HSE gives Cl on O's site in In6WO12 (space group R-3) (site 18f at 0.02 0.18 0.88) (remark: further charges may be stable) a transition level ε(+1/0) measured from the VBM of 3.69 eV and a transition level ε(+1/0) measured down from the CBM of 0.07 eV.
r2SCAN+rVV10 predicts that Zn₂Sn₂SbAs₃(001) surface (space group C2, monoclinic) (terminated by Sb over Zn and, on the other side, terminated by Zn over As) has a surface energy γ̄ (mean of top and bottom surfaces) of 0.82 J m-2 and an azimuthally averaged mean surface stress (tensile > 0) of 1.4 N/m.
r²SCAN predicts that copper dissolved at low concentration in PrPdZn (space group P6̄2m, hexagonal) (remark: it replaces Pd; with a chemical potential of -1.32 eV for the replaced atom) has a ΔH_sol (elemental solute reference) of -0.13 eV.
HSE predicts that SrBr₂(001) surface (space group Pnma, orthorhombic) (terminated by a half layer of Br over Sr, a half layer of Br and 2 Br, from the bulk band edges) has an electron affinity χ of 2.92 eV.
r2SCAN+rVV10 predicts that Mg₄Se₃S(110) surface (space group Pmn2₁, orthorhombic) (terminated by MgSe over MgSe and MgSe) has a direction-averaged surface stress (tensile positive) of 0.2 N/m.
r2SCAN+U gives a randomly substituted solid solution of Ca₀.₇Sr₀.₃Ni₄O₈ (space group R3̄m, rhombohedral) an enthalpy of mixing of 3.2 meV per atom, a solid-solution interaction parameter W of 0.197 eV per shared site, a net spin magnetization of 0.00 μB/atom, a volumetric mass density of 4.37 g/cm3 and a relative volume of mixing ΔV_mix/V_Vegard of 0.1 %.
DD-RSH-CAM predicts that a Se vacancy (V(Se)) in Zn₃BeSe₄ (space group P4̄3m, cubic) has a transition level ε(+2/0) measured from the VBM of 1.64 eV, a transition level ε(+2/0) measured down from the CBM of 1.96 eV, a transition level ε(0/-2) measured from the VBM of 3.11 eV and a transition level ε(0/-2) measured down from the CBM of 0.49 eV.
r2SCAN+rVV10 gives a self-trapped electron in C20H4F10O6 (space group P21/c) a trapping energy of 0.97 eV, a depth of the level below the bottom of the conduction band of 2.93 eV, a lattice deformation energy of 1.96 eV and a hopping barrier of 0.81 eV.
r²SCAN predicts that the La–Mg antisite pair in La₄MgRu (space group F4̄3m, cubic) (charge: 0) has a close anti-site pair energy of 0.70 eV.
r2SCAN with HSE06 band edges gives a native Cu interstitial (Cuᵢ) in AgCu₂PSe₄ (space group I4̄2m, tetragonal) (remark: further charges may be stable) a FWHM at 300 K of the luminescence from hole capture by a centre of charge -1 of 0.25 eV.
r2SCAN+rVV10 predicts that the (100) facet of galena (PbS) (terminated by PbS over PbS, from the bulk band edges) has an E_vac − E_VBM of 4.27 eV. Experiment gives PbS (Fm-3m) an ionisation energy of 5 eV (photoemission threshold).
r2SCAN with HSE06 band edges gives a native In interstitial (Inᵢ) in InVO₄-III a transition level ε(+3/+2) measured from the VBM of 2.46 eV, a transition level ε(+3/+2) measured down from the CBM of 2.25 eV, a transition level ε(+2/+1) measured from the VBM of 3.56 eV, a transition level ε(+2/+1) measured down from the CBM of 1.15 eV, a transition level ε(+1/-1) measured from the VBM of 3.88 eV and a transition level ε(+1/-1) measured down from the CBM of 0.83 eV.